Computed values

Q: What does GGA-PBE give for sulvanite Cu3NbS4 [P-43m]?
A: The hole mass (harmonic mean over directions) is 0.833 m_e.

Task: estimate the r²SCAN result for TiTaCoAl3 [No. 38] ((010) in-plane biaxial strain of +1.5%).
Answer: density of states within about 0.2 eV of the Fermi level 0.422 states/eV per atom, energy relative to the unstrained cell 4.209 meV/atom and mean in-plane stress, positive in tension 3.077 GPa

Task: estimate the WC result for Y2InGaO6 [R3] (at 4 GPa).
Answer: calculated band gap 2.85 eV

Task: estimate the SCAN result for MgAl2 [No. 227].
Answer: volume 18.5 Å³ per atom

Q: What does GGA-PBE give for HfSnO4 [Cmmm] (-0.5% uniaxial strain along [010])?
A: The lowest optical phonon at the zone centre (negative if imaginary) is 116.1 cm⁻¹.

Task: estimate the r²SCAN result for CuCdVO4 [No. 63].
Answer: largest spin moment on one atom 0.000 μB

Task: estimate the PBE+D3(BJ) result for RbCl [Fm-3m] (on the lattice of KCl) (remark: doubtful).
Answer: hole mass (harmonic mean over directions) 1.382 m_e

Q: What does GGA-PBEsol give for CdZnNb2S7 [No. 5]?
A: The calculated band gap is 0.64 eV.

Task: estimate the SevenNet-0 (machine-learned potential) result for TeMoO6 [P4mm].
Answer: shear modulus (Hill average) 89.28 GPa, Young's modulus (Hill average) 222.8 GPa, elastic constant C11 294.0 GPa, elastic constant C12 175.7 GPa, elastic constant C13 36.39 GPa and elastic constant C33 271.7 GPa

Task: estimate the PET-OMat-S (machine-learned potential) result for AlVO2Se2 [Cmmm].
Answer: volume 15.5 Å³ per atom

Q: What does GGA-PBE give for perovskite-type Sc3BIn (remark: doubtful: differences from other cells or methods may come from unequal k-meshes, smearings or other settings)?
A: The longitudinal speed of sound in a polycrystal is 5.996 km/s, the transverse speed of sound in a polycrystal is 3.607 km/s and the elastic Debye temperature is 433.0 K.

Task: estimate the r²SCAN+D3(BJ) result for InSbTe3 [No. 12].
Answer: lattice constant a 20.54 Å, lattice constant b 4.248 Å, lattice constant c 7.358 Å, density 6.457 g/cm³, mean distance to the nearest neighbour 2.967 Å and β of the conventional cell 97.07 °

Task: estimate the HSE06@PBE result for SnSi3O8 [No. 12].
Answer: calculated smallest direct gap 5.365 eV

Q: What does r²SCAN give for In3Sc5N8 [P3m1]?
A: The volume is 14.0 Å³ per atom.

Q: What does vdW-DF-cx give for MgZnSe2 [No. 156] ((0001) in-plane biaxial strain of -0.8%) (remark: without LO-TO splitting)?
A: The highest zone-center phonon frequency is 299 cm⁻¹.

Task: estimate the WC result for double perovskite Ba2NiMoO6 [No. 225].
Answer: net magnetic moment 0.20 μB per atom

Q: What does HSE give for Cs2AgInCl6 [No. 225] (same cell size and shape as Cs2AgInBr6)?
A: The calculated smallest direct gap is 2.774 eV.

Q: What does DFT-LDA give for NbWSe2Te2 [No. 156] ((0001) in-plane biaxial strain of -3%)?
A: The volume is 21.5 Å³ per atom.

Task: estimate the PET-OMat-S (machine-learned potential) result for Sr2CoAg [No. 123] (remark: without LO-TO splitting).
Answer: highest zone-center phonon frequency 124 cm⁻¹

Task: estimate the GGA-PBEsol result for HgGeSe2 [No. 31] ((001) in-plane biaxial strain of -2.4%).
Answer: mean in-plane stress, positive in tension -0.392 GPa

Task: estimate the r²SCAN+D3(BJ)-ATM result for Al5GaP6 [No. 157] ((0001) in-plane biaxial strain of +0.8%).
Answer: volume 20.6 Å³ per atom

Q: What does GGA-PBE give for NbW2MoSi8 [No. 10]?
A: The volume is 13.9 Å³ per atom.

Task: estimate the DFT-LDA result for wurtzite AlSb ((0001) in-plane biaxial strain of +2.25%).
Answer: calculated smallest direct gap 0.577 eV
Experiment gives unstrained AlSb (F-43m) a smallest direct gap of 2.22 eV (300 K).

Q: What does GGA-PBEsol give for Al4PAs3 [No. 8] ((001) in-plane biaxial strain of -2.25%)?
A: The mean electron effective mass is 0.33 electron masses.